Calculated properties

r2SCAN+rVV10 on rescaled r2SCAN geometries predicts that C trapped at a vacancy of Ni in cubic Ni3Si (Pm-3m) (C coordinated by 5 Ni, vacancy formation energy included, referenced to diamond and elemental Ni) (remark: not checked against measurements) has a solution energy E_sol excluding zero-point energy of 2.70 eV. PBEsol gives adsorbed atomic F on the (111) surface of Cu (Fm-3m) (unreconstructed, with the A step (close-packed, with a square microfacet), on the vicinal (557) surface with terraces 12.4 Å wide, one F per 7.6 Å of step, with F in the terrace's middle, in an hcp hollow, bonded to 3 Cu of the terrace) a height relative to the unrelaxed terrace of 1.45 Å and a minimum F-Cu distance of 2.08 Å. r2SCAN+rVV10 gives m-phase HfO2 with P21/c symmetry (lattice-matched to the polar phase's (001) plane under +2% biaxial strain, in its own preferred orientation by energy) a mean q_B(Hf) of 2.72 e and a mean q_B(O) of -1.36 e. DD-RSH-CAM predicts that Hf_Si in zinc-blende Ge0.5Si0.5 has a d_NN(Hf–Ge) at q = +1 of 2.62 Å, a displacement of Hf from the lattice site in charge state +1 of 2.02 Å, a d_NN(Hf–Ge) at q = 0 of 2.55 Å and a displacement of Hf from the lattice site in charge state 0 of 0.99 Å. r2SCAN-D4//rev-vdW-DF2 predicts that solid Ga2(NEt2)2(tBu)2Cl2 (molecular solid, P-1, 1 f.u. per primitive cell) (remark: the same calculation in rev-vdW-DF2 missed its lab check on differences between like compounds; melting and decomposition are ignored; this method overstates metal-organics' vapor pressures, on average over tenfold; a very soft mode may overstate the entropy and pressure) has a log₁₀(P_sat/Pa) at 25 °C of -3.9, a log₁₀(P_sat/Pa) at 150 °C of 2.3, a log₁₀(P_sat/Pa) at 200 °C of 3.9, a log₁₀(P_sat/Pa) at 250 °C of 5.1 and a temperature giving 1 Torr saturation vapor pressure over the solid of 417 K. rev-vdW-DF2//r2SCAN+rVV10 predicts that W(NtBu)2(NMe2)2 adsorbed on amorphous SiO2 with 4.1 OH per nm² (coverage 0.34 per nm², intact) (remark: the same calculation in r2SCAN+rVV10 missed its lab check; one small patch, and a learned potential made the glass; the surface is metastable, as it has a lower form) has a binding energy to the surface (negative if bound) of -1.16 eV. PBEsol on HSE06 geometries gives the (Cl_O + V_O) complex in monoclinic O2Zr (charge -2, spin 1/2, on the O site with 4 Zr at a mean 2.21 Å and the O site with 3 Zr at a mean 2.09 Å, about C1 symmetry, nucleus: Zr with 7 O at 2.05 to 2.40 Å, 5.65 Å from the atom with the most spin) (remark: not checked against measurements) a ⁹¹Zr nuclear quadrupole coupling constant (NQCC) of 23.2 MHz. LC-ωPBE-D3(BJ)/SMD//B3LYP-D4 gives the aqueous etch step in which HF plus H3O⁺ breaks the Si-O bond of Si(OH)2F-OH (reactants plus 3 explicit H2O, preformed etchant complex conc. 1 M, associative mechanism) (remark: this method missed its lab check; in ωB97M-V/SMD it lies below a neighboring minimum, so is no barrier from that side) a G(TS2) − G(separated reactants) for H transfer at 25 °C of 29.3 kJ mol⁻¹. PBEsol ΔSCF on r2SCAN geometries predicts that In on Ga's site next to a vacancy of O in beta-Ga2O3 (C2/m) (charge 0, on the O site with 3 Ga at 1.84 to 1.94 Å and the Ga site with 4 O at 1.84 to 1.87 Å, atom: In with 3 O at 2.06 to 2.12 Å and 1 Ga at 2.56 Å, part of the defect) (remark: such values missed their lab check, which had only other elements) has an In 3d binding energy minus that of indium substituting for gallium in charge state 0 of 0.00 eV. HSE06 (partly with r2SCAN force constants) + T-matrix and Boltzmann transport gives P on Ga's site in wurtzite GaN (P63mc) (charge +2, no free-carrier scattering, 1e20 defects/cm³, averaged over directions) (remark: the same calculation in r2SCAN missed its lab check on dopants that give free carriers; the defect's scattering is probably a little low) a reduction in lattice thermal conductivity at 300 K of 37 % and a Δ(1/κ) at 300 K of 2.5 m K/kW. RPBE//rev-vdW-DF2 predicts that CH2* → CH* + H* on Rh(111) (remark: not checked against measurements) has a reaction energy at infinite separation of the adsorbed species of -0.55 eV. r2SCAN+rVV10 gives the reaction Si-CH3 + HCl → Si-Cl + CH4 of one molecule with one Si-CH3 bond in hydrogenated amorphous SiCN with 39 atomic percent hydrogen (simulated as Si36N22C28H54) (at a representative 1.87 Å Si–C bond, with the attacked Si coordinated by 4 C, and the leaving C by 3 H and 1 Si at 111°, 111° and 112° to that bond) (remark: barely checked against measurements; the glass is a bond-switching model; probably about 0.2 eV too low, to judge by coupled cluster on molecules; a higher saddle may lie on the way) a reaction barrier measured from the free molecule and the empty glass of 1.41 eV and an activation barrier ΔE‡ referenced to the molecule's most stable precursor state at the bond of 2.02 eV. rev-vdW-DF2 predicts that the surface step SiCl2F2(ads) → SiClF2(ads) + Cl(ads) on CsCl-structured RuSi(110) with mixed Ru/Si termination has a transition-state Si–Cl bond length for the bond being broken of 2.14 Å, a ν‡ (magnitude of the imaginary frequency, fixed slab) of 61 cm⁻¹, a Q_ads^TS (Bader, net) of -0.26 e and a zero-point energy correction to the forward activation energy of -0.02 eV. CCSD(T)//ωB97X-D3(BJ) predicts that the gas-phase dissociative electron attachment e⁻ + YH2(NH2) → YH(NH2) + H⁻ (remark: not checked against measurements) has a thermodynamic threshold energy at 0 K of 2.36 eV. r2SCAN-D4//PBE0-D3(BJ) gives the gas-phase reaction VI4 + H2O → VI3(OH) + HI (remark: not checked against measurements) a reaction enthalpy ΔH_r at T = 298 K of 11.2 kJ mol⁻¹. rev-vdW-DF2 gives decomposition of adsorbed Al(C2H5)2 to adsorbed Al(C2H5) and adsorbed C2H5 on Al/Sc-terminated Al3Sc(111) (remark: this method puts whole depositions too far uphill) a reaction energy at infinite separation of the adsorbed species of 0.02 eV. HSE06 gives Ru_Y in monoclinic Al3N4Y (Cm) (ordered structure, atoms exchanged with the bulk elements) (remark: a hybrid suits this metal reservoir poorly; not checked against measurements) a formation energy for E_F in the middle of the band gap of 3.91 eV, a most stable charge state with the Fermi level at midgap of 1 e, a defect formation energy of the +3 charge state for E_F at the valence band edge of 0.92 eV, a defect formation energy of the +2 charge state for E_F at the valence band edge of 0.93 eV, a defect formation energy of the +1 charge state for E_F at the valence band edge of 2.04 eV and a defect formation energy of the 0 charge state for E_F at the valence band edge of 4.18 eV. HSE06 on r2SCAN geometries gives a Zn atom (bonded to 4 O at 1.98 to 2.01 Å) in amorphous InGaZnO4 (cooled at 270 K/ps) (defect-free, quenched sample 7) (remark: such values missed their lab check; a learned potential made the glass) a nuclear quadrupole coupling constant C_Q of ⁶⁷Zn of -4.9 MHz. ωB97X-D3(BJ) gives the reactant complex of the gas-phase protolysis ScCl3 + HCOOH → Sc(HCOO)Cl2 + HCl (singlet) a Sc–Cl separation for the bond that undergoes scission in the reaction of 2.36 Å, a MBO(Sc–Cl) for the bond broken during the reaction of 0.83, a H–O separation for the bond that undergoes scission in the reaction of 1.00 Å, a MBO(H–O) for the bond broken during the reaction of 0.85, a Sc–O separation for the bond created by the reaction of 2.11 Å and a MBO of the Sc–O bond that forms in the reaction of 0.36. PBE0-D3(BJ)//ωB97X-D3(BJ) predicts that H⁻ production by DEA to gas-phase (CF3)2CHOH with (CF3)2COH as the neutral fragment (parent molecule: hexafluoroisopropanol) (remark: not checked against measurements) has a thermodynamic threshold energy at 0 K of 3.28 eV. PBEsol on HSE06 geometries predicts that the (C_Al + V_Al) complex in sapphire (Al2O3) (charge +1, spin 3/2, about C1 symmetry, nucleus: O with 3 Al at 1.87 to 1.94 Å, 5.13 Å from the atom with the most spin, mean of 2 alike) (remark: a state with opposed spins is lower; the ground state is unsure) has a ¹⁷O isotropic hyperfine coupling constant of -8.27 MHz, an anisotropic part b of the ¹⁷O hyperfine interaction (A∥ = a_iso + 2b) of -28.8 MHz, a ¹⁷O NQCC of -8.22 MHz and an atomic spin population (Voronoi partitioning) of 0.563 electrons. r2SCAN gives a Zn atom (bonded to 4 O; 2.46 Å from the defect) at interstitial H (charge -1; as a hydroxyl; nearest metals Zn at 2.3 Å, Zn at 2.4 Å, Zn at 2.5 Å, In at 2.5 Å and Zn at 2.7 Å) in amorphous In-Ga-Zn-O (In:Ga:Zn = 2:1:3) (remark: not checked against measurements; a learned potential made the glass; it may ionize in a larger cell; metals trap two of the electrons, and in HSE06 such forms are almost never as stable as charge +1; includes a lasting rearrangement of the glass; without the cell's charged background, about 0.2 eV higher per unit of positive charge; with the core hole its sign may differ) a Zn 1s binding energy shift in the initial-state approximation, relative to the Zn mean in the pristine film of 0.30 eV and a change in the atom's initial-state Zn 1s binding energy on introducing the defect of 0.34 eV. optB88-vdW on rev-vdW-DF2 geometries gives an ordered monolayer of the phosphonic acid C12H24F3O3P (R-PO(OH)2 → RPO3H* + ½ H2, R = 12,12,12-trifluorododecyl) on bare W(110) (remark: not checked against measurements; a small difference, which magnifies errors) a differential reaction energy per molecule from 3.54 to 4.04 molecules/nm² (negative = favorable) of -4.3 eV and a differential reaction energy per molecule from 4.04 to 4.72 molecules/nm² (negative = favorable) of -5.5 eV. r2SCAN+rVV10 gives polar o-Hf0.5Zr0.5O2 with 12.5% of the cations replaced by Gd and 3.12% of the O sites left vacant as compensation (one Hf14Zr14Gd4O62 quasi-random supercell as a single-domain (001) film, equibiaxial strain of +2%, Voigt axes set with 1 on the long axis and 3 on the polarization vector counted from the fluorite structure) (remark: not checked against measurements) a C11 of 241 GPa, a C22 of 335 GPa, a C33 of 336 GPa, a C23 of 107 GPa, a C13 of 82 GPa and a C12 of 77 GPa.